Formula & System & Method & Decadic logarithm of the 200 °C rate coefficient in s⁻¹ & Decadic logarithm of the 300 °C rate coefficient in s⁻¹ & Decadic logarithm of the 400 °C rate coefficient in s⁻¹ \\
\hline
inward diffusion of N at the Ru(10-10) surface & 1.4 N atoms/nm², from its most stable site on the surface to that up to 2.15 Å deep & BEEF-vdW + harmonic transition-state theory on rescaled rev-vdW-DF2 geometries and vibrations & -3.6 & -0.7 & 1.3 \\